Computed values

ωB97M-V/C-PCM//B3LYP-D4 predicts that neutral Si–N hydrolysis of Si(OH)₃-NHSiH₃ (Si3N4 cluster model) in water (1 additional explicit water molecule(s), neat water, associative pathway) (remark: this method missed its lab check; the change with temperature is unreliable; ωB97M-V's Si-N barriers are far below those from measured etch rates) has a log10 k (Eyring, per bond, k in s⁻¹, 80 °C, pure water) of -3.7 and a log10 k (Eyring, per bond, k in s⁻¹, 160 °C, pure water) of -2.2.